MoCu₅ in P4/mmm, (110) face, 9.0 Å film by HSE (remark: doubtful: it includes the strain energy of another functional's geometry) => surface energy 1.74 J/m2
Zr3TaSe8 in C2/m, sheet, 2 layers by optB88-vdW => density of states within about 0.2 eV of the Fermi level 0.320 states/eV per atom
ordered Hf₀.₈₇₅Ti₀.₁₂₅C in P4/mmm by GGA-PBEsol => density of states within about 0.4 eV of the Fermi level 0.149 states/eV per atom
Mg3CdZn2Te6 in Cm, neutral Mg vacancy (site 1 of 3), 36-atom cell, from the pure elements by PET-MAD-S 1.6 (machine-learned potential) => formation energy 3.48 eV
CaLaNi₄Ge₂ in P6̄m2 by HISS => density of states within about 0.4 eV of the Fermi level 0.448 states/eV per atom
Ag₄TiSiTe₆ in Cm by HSE => energy of mixing from Ag2TiTe3 and Ag2SiTe3 in the Cmc21 structure -1.899 meV/atom
Mg₂ZrPt₉ in P4/mmm, platinum-site palladium (site 1 of 4), 1 in 18 by MACE-MPA-0 (machine-learned potential) => substitution energy 0.25 eV
KCrS₂ (potassium chromium disulfide) in P3̄m1, (101̄0) face, 6.2 Å film by HSE => mean distance to the nearest neighbour 2.521 Å, distance between the film's outermost nuclei 5.003 Å, shortest distance between two atoms 2.338 Å
TcP₃ in Pnma by r2SCAN+SOC (remark: doubtful: it includes the strain energy of another functional's geometry) => formation energy -0.52 eV/atom
Ca₂Pt₃CuGa₄ in P4̄m2, calcium-site sodium, 1 in 8 by PET-MAD-S 1.6 (machine-learned potential) => substitution energy 1.45 eV
Au4GeSb3 in Pm-3m by rMS-RPBEl => density of states within about 0.4 eV of the Fermi level 0.453 states/eV per atom
CaMgO₄ in P2₁/c by DD-PBE0 => calculated band gap 7.30 eV
Pt₄Ag in R3̄m, (0001) face, 11.6 Å film by r²SCAN => work function 5.84 eV
MgAg₂SiTe₄ in I4̄2m, (100) face, 15.7 Å film by HSE => electron affinity 4.85 eV
YPdAuIn in F4̄3m, (110) face, 9.6 Å film by vdW-DF3-opt2 (remark: doubtful: it includes the strain energy of another functional's geometry) => surface energy 1.18 J/m2
Sb₆S₂Te₇ in C2/m by PET-MAD-S 1.6+D3(BJ) (machine-learned potential) => bulk modulus 27 GPa
FeW3 in Fm-3m, (110) surface, 8.7 Å film by GGA-PBEsol => net magnetic moment 0.43 μB/atom
TaSSe in R3m, sheet, 1 layer by DFT-LDA => density of states within about 0.2 eV of the Fermi level 0.817 states/eV per atom
ordered Mg₀.₇₅Zn₀.₂₅O in Pm by r²SCAN (remark: doubtful: it includes the strain energy of another functional's geometry) => energy of mixing from ZnO and MgO in the R3m structure -6.454 meV/atom
TaNi₃ in Pm3̄n, tantalum-site niobium, 1 in 8 by r²SCAN => density of states within about 0.4 eV of the Fermi level 0.843 states/eV per atom
Ba₄PbSn₃O₁₂ in Im3̄m, tin-site aluminum, 1 in 6 by HSE => calculated widest gap near the Fermi level 1.710 eV, calculated gap between filled and empty levels 0.000 eV
ordered In₀.₇₅Al₀.₂₅Sb in Cm, antimony-site phosphorus (site 6 of 8), 1 in 16 by HSE => calculated widest gap near the Fermi level 0.574 eV, calculated gap between filled and empty levels 0.574 eV
Hf₂Ti₃Ge₄ in P2₁/c, (010) face, 13.7 Å film by HISS (remark: doubtful: it includes the strain energy of another functional's geometry) => surface energy 2.30 J/m2
Tl₂PdBr₄ in P4/mmm by DFT-LDA (remark: doubtful) => calculated widest gap near the Fermi level 0.552 eV